Simulation summary

surface reaction RuCl2(CO)3* + AlCl3* ⟶ RuCl(CO)3* + AlCl4* on the Al/Ru-terminated RuAl(110) slab by rev-vdW-DF2 (remark: this method puts whole depositions too far uphill) -> ΔE of reaction with adsorbates at infinite separation -0.20 eV
H2O* → OH* + H* on Rh(100) by r2SCAN+rVV10//rev-vdW-DF2 (remark: not checked against measurements) -> ΔE of reaction with adsorbates at infinite separation -0.44 eV
AlN(0001) that is otherwise H-covered, reaction SiH2Cl2(g) + NH2* → NH(SiH2Cl)* + HCl(g) (exchange with a surface group; the molecule's Si atom gives one of its own H atoms to the leaving group, and takes the surface's) at a surface Al atom, H on three top atoms in four, a neighbouring Al bears H, 1.00 nm² cell by HSE06-D3(BJ)//r2SCAN+rVV10 (remark: not checked against measurements; the surface rearranged as it relaxed) -> reaction energy from separated reactants to separated products -0.25 eV
surface reaction CCHCHCC* → CHCHC* + C2* on η2 CuAl(001) (Al/Cu termination, b < c < a setting) by rev-vdW-DF2 (remark: not checked against measurements) -> ΔE of reaction with adsorbates at infinite separation 1.23 eV
decomposition of adsorbed Ni(cyclo[CCHCHCHCH])(CH2CHCH2) to adsorbed Ni(CH2CHCH2) and adsorbed cyclo[CCHCHCHCH] on the aluminum-terminated (100) surface of NiAl by RPBE//rev-vdW-DF2 (remark: this method puts whole depositions too far uphill; an adsorbate's ring lies on the surface, and has nearly left its metal) -> ΔE of reaction with adsorbates at infinite separation -0.57 eV
Ge(001)-(2×1), bare except at the reaction site, reaction CH3* + H* → CH4(g) (recombinative desorption) at the two atoms of one dimer (Ge-CH3 and Sn-H), periodic surface cell, 2.56 nm² by r2SCAN+rVV10 (remark: not checked against measurements; the surface rearranged as it relaxed) -> reaction energy including product desorption 0.51 eV, ΔE(ads. products), pre-desorption reaction energy 0.32 eV, energy cost of desorbing the gaseous product from the surface 0.19 eV
the reaction Hf(MeCp)2(CH3)* → Hf(MeCp)(CH3)* + (MeCp)* on Hf/N-terminated HfN(100) by rev-vdW-DF2 (remark: this method puts whole depositions too far uphill) -> ΔE of reaction with adsorbates at infinite separation -0.60 eV
H2(ads) → 2 H(ads) on Mo(321) with 7.2 preadsorbed Cl atoms per nm², cell cross-section 1.11 nm^2 by optB88-vdW//rev-vdW-DF2 (remark: not checked against measurements) -> ΔE of reaction with adsorbates at infinite separation -0.87 eV
Al(CH3CH(CH2)CH3)Cl* → Al(CH3CH(CH2)CH3)* + Cl* on Al-terminated Ni2Al3(10-11) by RPBE//rev-vdW-DF2 (remark: this method puts whole depositions too far uphill) -> ΔE of reaction with adsorbates at infinite separation -0.57 eV